| Crystal | Case | Functional | Remark | Result |
|---|---|---|---|---|
| dissociation of adsorbed AlH3(N(CH3)3) into adsorbed AlH3 and adsorbed N(CH3)3 on Mo(110) | - | harmonic transition-state theory on RPBE//rev-vdW-DF2 | the barrier may be too low, as DFT didn't follow the whole path; it probably has a faster way to split | log10(k1/s⁻¹), forward step, T = 200 °C -2.0; log10(k1/s⁻¹), forward step, T = 300 °C 0.6; log10(k1/s⁻¹), forward step, T = 400 °C 2.4; log10 kb (s⁻¹ per site, unit coverages) at 300 °C 7.0; reactive sticking coefficient at 300 °C (log10) 0.0 |
| BC_ad → B_ad + Cad on ruthenium (10-15) | - | harmonic transition-state theory on rev-vdW-DF2 | this method missed its lab check on barriers | log10(k1/s⁻¹), forward step, T = 200 °C 1.5; log10(k1/s⁻¹), forward step, T = 300 °C 3.5; log10(k1/s⁻¹), forward step, T = 400 °C 4.9; log10 kb (s⁻¹ per site, unit coverages) at 300 °C 2.1 |
| reaction Ir(MeCp)* + O* → Ir* + cyclo[C(CH3)(O)CHCHCHCH]* on Ir(111) | - | harmonic transition-state theory on optB88-vdW//rev-vdW-DF2 | the same calculation in rev-vdW-DF2 missed its lab check on barriers; the saddle is only one stage's, and another may be higher; a much lower path may exist; DFT didn't follow the whole path | log₁₀(k1/s⁻¹), forward step, per site with θ = 1 for each adsorbed reactant, T = 200 °C -8.7; log₁₀(k1/s⁻¹), forward step, per site with θ = 1 for each adsorbed reactant, T = 300 °C -5.2; log₁₀(k1/s⁻¹), forward step, per site with θ = 1 for each adsorbed reactant, T = 400 °C -2.7; log10 kb (s⁻¹ per site, unit coverages) at 300 °C 6.8 |
| reaction Rh(cod)(Cp)* → Rh(cod)* + (Cp)* on Rh(111) precovered with 5.1 O per nm² | 1.57 nm² cell, cod: 1,5-cyclooctadiene | harmonic transition-state theory on optB88-vdW//rev-vdW-DF2 | the same calculation in rev-vdW-DF2 missed its lab check on clean surfaces' barriers; the saddle is mainly another motion than the bond's breaking; may be too fast, as any rise to the separated fragments isn't counted | log10(k1/s⁻¹), forward step, T = 200 °C 7.4; log10(k1/s⁻¹), forward step, T = 300 °C 8.3; log10(k1/s⁻¹), forward step, T = 400 °C 8.8 |
| Ta(CH3)3Cl2* → Ta(CH3)3Cl* + Cl* on the N-terminated ε-TaN(10-11) surface | - | harmonic transition-state theory on r2SCAN+rVV10//rev-vdW-DF2 | the same calculation in rev-vdW-DF2 missed its lab check on barriers; it probably has a faster way to split | log10(k1/s⁻¹), forward step, T = 200 °C 10.5; log10(k1/s⁻¹), forward step, T = 300 °C 10.9; log10(k1/s⁻¹), forward step, T = 400 °C 11.2; log10 kb (s⁻¹ per site, unit coverages) at 300 °C -2.7; reactive sticking coefficient at 300 °C (log10) 0.0 |
| the reaction CHCHCCHCHC* → CCHCHC* + C2H2* on W(110) | - | harmonic transition-state theory on rev-vdW-DF2 | this method missed its lab check on barriers | log10(k1/s⁻¹), forward step, T = 200 °C 9.5; log10(k1/s⁻¹), forward step, T = 300 °C 10.2; log10(k1/s⁻¹), forward step, T = 400 °C 10.6; log10 kb (s⁻¹ per site, unit coverages) at 300 °C -0.4 |